| formula | symmetry | system | functional | remark | result |
|---|---|---|---|---|---|
| Hf2MoC3 | P-3m1 | Ga in dilute solid solution | DFT (r2SCAN) | - | heat of solution of Ga 2.31 eV; heat of solution of Ga at saturation 2.60 eV; change of volume by one atom of Ga 12.9 Å³ |
| La2(CN2)3 | R-3c | - | hybrid DFT (HSE06) | - | calculated band gap 4.95 eV |
| Cu2CdSnSeS3 | Cm | lithium in an interstitial position | a hydrogen-like model (on r2SCAN's band mass) | a hydrogen-like estimate | defect's donor level, below the conduction-band bottom 0.01 eV; defect's deepest level, from the nearer band edge 0.01 eV |
| Ag3CuTa12O32 | P2 | no spin | hybrid DFT (HSE06) | - | volume 11.1 Å³/atom |